formula  case  functional  remark  result
α-cristobalite SiO2(101) with 4.9 single silanols per nm²  C atom (in C9H23Al2O2; bonded to 3 H and Al; one of 3 alike) of the adsorbed product of the step O-SiMe3* + [AlMe2(OiPr)]2 → O-Al2Me3(OiPr)2* + SiMe4 (earlier: SiMe3(NMe2) binds at O-H and loses NMe2 as HNMe2), coverage 0.61 per nm²  r2SCAN on r2SCAN+rVV10 geometries  the product may have lower forms  ground-state QTAIM charge of C -0.72 e; Bader charge of C with the core hole (hole charge included) -1.38 e; extra electrons in the adsorbate's Bader volumes with the core hole relative to the ground state (overestimate of charge transfer) 0.06; range (max − min) of C 1s shifts over like atoms in the initial-state approximation 0.35 eV
Mo(110), with half a layer of O in threefold hollows (2×1)  C atom (in CH3; bonded to 3 H, and to 3 Mo of the surface) of reacted InMe3 (split into CH3In (on Mo) and 2 × CH3 (on Mo)), coverage 0.89 per nm²  r2SCAN on r2SCAN+rVV10 geometries  other products may be lower  ground-state QTAIM charge of C -0.50 e; Bader charge of C with the core hole (hole charge included) -1.25 e; extra electrons in the adsorbate's Bader volumes with the core hole relative to the ground state (overestimate of charge transfer) 0.66
F-terminated m-HfO2(-111) (18.3 F nm⁻²)  C atom (bonded to 2 C and N) of intact adsorbed aniline, surface coverage 0.76 nm⁻²  r2SCAN on r2SCAN+rVV10 geometries  the surface is metastable, as it has a lower form; a bond of the surface opens  ground-state QTAIM charge of C 0.18 e; Bader charge of C with the core hole (hole charge included) -0.89 e; extra electrons in the adsorbate's Bader volumes with the core hole relative to the ground state (overestimate of charge transfer) 0.11
bare Si(100), with buckled dimers (p(2×2))  C atom (in C6H7; bonded to H and 2 C; one of 4 alike) of reacted Pt(MeCp)Me3 (split into C8H13Pt (on Si) and CH3 (on Si)), coverage 0.85 per nm²  r2SCAN on r2SCAN+rVV10 geometries  other products may be lower  ground-state QTAIM charge of C -0.17 e; range (max − min) of C 1s shifts over like atoms in the initial-state approximation 0.57 eV
α-Al2O3 (0001) (hydroxylated, bridging OH: 15.3 nm⁻²)  C atom (in C6H15O3Si; bonded to 3 H and C; one of 3 alike) of the adsorbed product of the step O-H* + Si(OEt)4 → O-Si(OEt)3* + EtOH, surface coverage 0.73 nm⁻²  r2SCAN on r2SCAN+rVV10 geometries  the product may have lower forms  ground-state QTAIM charge of C 0.03 e; Bader charge of C with the core hole (hole charge included) -1.11 e; extra electrons in the adsorbate's Bader volumes with the core hole relative to the ground state (overestimate of charge transfer) 0.08; range (max − min) of C 1s shifts over like atoms in the initial-state approximation 0.11 eV
clean Ru(0001)  C atom (in C4CrO4; bonded to O and Cr, and to 2 Ru of the surface) of reacted Cr(CO)6 (split into C4CrO4 (on Ru) and 2 × CO (on Ru)), surface coverage 0.99 nm⁻²  r2SCAN on r2SCAN+rVV10 geometries  other products may be lower  ground-state QTAIM charge of C 0.49 e; Bader charge of C with the core hole (hole charge included) -0.17 e; extra electrons in the adsorbate's Bader volumes with the core hole relative to the ground state (overestimate of charge transfer) 1.06
clean Ir(111)  C atom (in CH3; bonded to 3 H, and to Ir of the surface; one of 2 alike) of reacted InMe3 (split into CH3In (on Ir) and 2 × CH3 (on Ir)), surface coverage 0.98 nm⁻²  r2SCAN on r2SCAN+rVV10 geometries  other products may be lower  ground-state QTAIM charge of C -0.14 e; Bader charge of C with the core hole (hole charge included) -1.11 e; extra electrons in the adsorbate's Bader volumes with the core hole relative to the ground state (overestimate of charge transfer) 0.74; range (max − min) of C 1s shifts over like atoms in the initial-state approximation 0.11 eV
4H-SiC  vacancy–vacancy complex (v_C–v_C), 4H polytype, -2 charge state, C site with 4 Si neighbors at 1.89 Å  DFT (r2SCAN)  the vacancy's electrons may be shared out unevenly  mean net Bader charge of 2 carbon atoms located 2.6 Å from the center of the defect (algebraically higher of 2 site types there) -2.58 e; Bader effective charge of an individual C atom at a distance of 2.8 Å from the defect center -2.78 e; Bader effective charge of an individual Si atom at a distance of 3.2 Å from the defect center 1.77 e; Bader effective charge of an individual Si atom at a distance of 3.3 Å from the defect center 1.74 e; q_Bader(C) averaged over 2 atoms 3.4 Å from the defect center -2.67 e; Bader effective charge of an individual C atom at a distance of 3.5 Å from the defect center -2.75 e
clean Co(0001)  C atom (bonded to 3 H and C) of intact adsorbed acetic acid, surface coverage 1.19 nm⁻²  r2SCAN on r2SCAN+rVV10 geometries  -  ground-state QTAIM charge of C -0.02 e